DFT results

r²SCAN+rVV10 gives NaCs2SbCl6 double perovskite (Fm-3m) a shear modulus of 13 GPa and a Young's modulus of 34 GPa.